DFT results

With DFT (r2SCAN), we obtain for Ag$_{7}$ZnF$_{12}$ [R$\bar{3}$] a heat of formation of -1.4 eV per atom.
With DFT (r2SCAN), we obtain for the 193Ir Mössbauer spectrum of Ru2Ir [C2/m] an Ir Mössbauer isomer shift with respect to iridium metal of 0.82 mm/s.
Calculations on Li$_{2}$Mo$_{4}$O$_{13}$ [P$\bar{1}$] with r2SCAN shifted to the HSE06 gap yield an energy at which direct absorption first reaches 1 per micrometre of 4.25 eV, a calculated energy difference ΔE (absorption onset minus band gap) of 0.63 eV, an energy at which direct absorption first reaches 10 per micrometre of 4.61 eV, an α at 589 nm (direct transitions only) of 0.00 per μm and an ideal solar cell efficiency for a 0.5 μm thick absorber with direct absorption only of 0.1 %.
With DFT (r2SCAN), we obtain for Ca$_{2}$Ni$_{4}$PdAs$_{3}$ [P$\bar{4}$m2] a density of states at the Fermi level of 0.68 per eV per atom.
Calculations on K2BaHgBi2 [Pmc21] with hybrid DFT (HSE06) yield a calculated fundamental gap including spin–orbit effects of 0.00 eV.
With DFT (r2SCAN), we obtain for La$_{2}$RhPt$_{3}$Sn$_{4}$ [P$\bar{4}$m2] a mean Bader basin volume V$_{Bader}$ of La of 22.8 Å³, a mean Bader basin volume V$_{Bader}$ of Rh of 21.7 Å³, a mean Bader basin volume V$_{Bader}$ of Pt of 25.9 Å³ and a mean Bader basin volume V$_{Bader}$ of Sn of 20.0 Å³.
With DFT (r2SCAN), we obtain for Pd$_{2}$Pt$_{8}$Al [Immm] a V/N of 16 A^3/atom.
With DFT (r2SCAN), we obtain for FeCuZn$_{2}$ [R$\bar{3}$m] an intraband plasma frequency of 4.62 eV, a root-mean-square Fermi velocity of 5.04 ×10⁵ m/s, a product of resistivity and mean free path of 12.9 ×10⁻¹⁶ Ω m², a smallest intraband plasma frequency of 3.16 eV, a Drude plasma energy (maximum over directions) of 5.19 eV and a ρ × λ (best axis) of 10.2 ×10⁻¹⁶ Ω m².
With r2SCAN+rVV10, we obtain for Rb$_{3}$Nd$_{2}$TmTe$_{6}$ [C2/m] an electron density-of-states effective mass of 1.4 m_0, a conduction-band effective DOS at room temperature of 4e+19 per cm³, a CB1–CB2 separation of 0.17 eV, a hole effective mass of 0.54 m_0, a density of states effective mass of holes of 1.0 m_0 and a N$_{v}$ at room temperature of 2.6e+19 per cm³.
Calculations on As$_{2}$S$_{3}$O$_{12}$ [P2$_{1}$/c] with r2SCAN+rVV10 yield a B/G of 2.52, a longitudinal elastic wave velocity (v$_{l}$) of 3.45 km/s, a v$_{t}$ of 1.76 km/s, a mean acoustic wave velocity of 1.97 km/s, a Debye temperature (Θ$_{D}$) of 246 K and a minimum lattice thermal conductivity of 0.68 W m⁻¹ K⁻¹.
Calculations on LiIn3Cl6 [Fm-3m] with r2SCAN+rVV10 yield an electron density-of-states effective mass of 0.55 m_0, a conduction-band effective DOS at room temperature of 1e+19 per cm³, a CB1–CB2 separation of 2.80 eV, a hole effective mass of 1.1 m_0, a density of states effective mass of holes of 3.1 m_0 and a N$_{v}$ at room temperature of 1.4e+20 per cm³.
With DFT (r2SCAN), we obtain for Ni$_{9}$RhPt$_{2}$ [P4/mmm] a modulus of elasticity in shear of 96.6 GPa, a Young's modulus of 253 GPa, a Poisson's ratio of 0.31, a density ρ of 12 g cm⁻³, a bulk modulus −V(∂P/∂V) of 222 GPa and a universal anisotropic index of 0.45.
With DFT (r2SCAN), we obtain for Sc$_{3}$PtAl$_{3}$Si$_{2}$ [P$\bar{6}$2m] an unscreened free-carrier plasma energy ħω_p of 3.26 eV, a lowest principal unscreened plasma frequency of 2.75 eV, a lowest plasmon excitation energy of 16.17 eV, an opaque-surface solar absorptance α$_{sol}$ of 49 %, a T$_{lum}$ (film thickness 10 nm) of 19 % and a spectral extent of optical hyperbolicity of 0.00 eV.
With DFT (r2SCAN), we obtain for IrZn$_{3}$ [I4/mmm] a total DOS at the Fermi energy calculated with SOC of 0.31 per eV per atom and a cohesive energy with SOC of 2.96 eV per atom.
With r2SCAN+U, we obtain for Ca$_{3}$CeTi$_{4}$O$_{12}$ [Pm] an avg. Bader charge (Ca) of 1.61 e, an avg. Bader charge (Ce) of 2.14 e, an avg. Bader charge (Ti) of 2.30 e and an avg. Bader charge (O) of -1.35 e.
Calculations on Y2Al3 [Fdd2] with DFT (r2SCAN) yield a magnetic moment on the yttrium atom of 0.03 Bohr magnetons.
With DFT (r2SCAN), we obtain for Y$_{2}$Zn$_{16}$Si [R3m] a Zn–Si nearest-neighbor distance of 2.49 Å, a closest Zn–Zn contact distance of 2.52 Å, an Y–Si nearest-neighbor distance of 2.95 Å and an Y–Zn nearest-neighbor distance of 3.10 Å.
With DFT (r2SCAN), we obtain for CuP [Cmcm] an avg. Bader charge (Cu) of 0.26 e and an avg. Bader charge (P) of -0.26 e.
Calculations on RbMnP$_{2}$O$_{7}$ [P2$_{1}$/c] with r2SCAN+U yield an electron band mass of 1.60 m_0.
With r2SCAN+SOC, we obtain for K$_{2}$PbHgF$_{8}$ [P2/m] a spin splitting of the valence band of 0.00 meV, a k-linear spin-splitting coefficient of the valence band of 0.00 eV Å, a CB spin splitting of 0.00 meV and a spin-splitting coefficient α for conduction electrons of 0.00 eV Å.
Calculations on Cs$_{2}$RuTe$_{3}$O$_{12}$ [R$\bar{3}$m] with DFT (r2SCAN) yield a Néel temperature of 46 K, a magnetic ordering temperature in the mean-field approximation of 66 K, a θ$_{CW}$ of -75 K, a spin-wave bandwidth of 18 meV, a spin-wave velocity v$_{sw}$ (maximum) of 16 km/s and a spin-wave velocity along the slowest direction of 7.4 km/s.
With DFT (r2SCAN), we obtain for LiMg2Ir [Fm-3m] a Li–Mg nearest-neighbor distance of 2.73 Å and a Mg–Ir nearest-neighbor distance of 2.73 Å.
Calculations on Ag3SbS4 [Pmn21] with DFT (r2SCAN) yield a hole effective mass along the a axis of 0.50 m_0, a hole effective mass along the b axis of 1.8 m_0 and an effective hole mass along the crystallographic c axis of 1.9 m_0.
With DFT (r2SCAN), we obtain for Co$_{3}$MnN$_{4}$ [I$\bar{4}$2m] a volume-specific absorption cross-section σ$_{abs}$/V of a small sphere in H₂O (400–700 nm) of 16 μm²/μm³ and a volume-specific absorption cross-section σ$_{abs}$/V of a small sphere in H₂O (700–1350 nm) of 4.5 μm²/μm³.
Calculations on InCrF3 [C2/m] with r2SCAN+U+rVV10 yield a F 2p electron count per atom (filled states) of 5.6 and an occupied F 2p band center relative to the valence band maximum of -6.00 eV.
With r2SCAN+SOC, we obtain for Pb2CeCl8 [C2/m] a spin splitting of the valence band of 0.00 meV, a k-linear spin-splitting coefficient of the valence band of 0.00 eV Å, a CB spin splitting of 0.00 meV and a spin-splitting coefficient α for conduction electrons of 0.00 eV Å.
With DFT (r2SCAN), we obtain for Sr3Pd4Sn2 [C2/m] a calculated fundamental gap including spin–orbit effects of 0.00 eV.
With DFT (r2SCAN), we obtain for ScRuRhSb [F$\bar{4}$3m] a Sb 5s electron count per atom (filled states) of 1.4, an occupied Sb 5s band centre relative to E$_{F}$ of -11.26 eV, a Sb 5p electron count per atom (filled states) of 3.3 and an occupied Sb 5p band centre relative to E$_{F}$ of -5.08 eV.
Calculations on Nd3CuSnSe7 [P63, no. 173] with hybrid DFT (HSE06) (remark: 4f levels left out) yield a calculated E$_{gap}$ of 2.1 eV.
Calculations on Ba$_{2}$Ag$_{2}$TeSeF$_{2}$ [P4mm] with DFT (r2SCAN) yield an energy spacing of the two uppermost valence bands of 0.00 eV.
Calculations on NaLiPdSe$_{2}$ [Cmc2$_{1}$] with r2SCAN shifted to the HSE06 gap yield a long-wavelength index of refraction of 2.81, an ε$_{inf}$ of 7.90, an optical constant n at 589 nm of 3.92, a long-wavelength Δn of 0.676, a birefringence at a wavelength of 589 nm of 1.511 and an energy at which direct absorption first reaches 1 per micrometre of 2.08 eV.
With DFT (r2SCAN), we obtain for double perovskite Ba$_{2}$YbOsO$_{6}$ a V/N of 14 A^3/atom.